Rb2HfF6 (rubidium hexafluorohafnate(IV)) [P-3m1] / DFT-r2SCAN / G 15 GPa / Young's modulus E 38 GPa
Ni2O(PO4) [I41/amd], (001) surface / DFT-r2SCAN / specific surface energy 1.03 J m⁻²
AlGeP (011) surface [Imm2] / r²SCAN+rVV10 (remark: may be polar) / specific surface energy 1.26 J m⁻²
ThUC2 (10-14) surface [R-3m] / DFT-r2SCAN / work function Φ 2.13 eV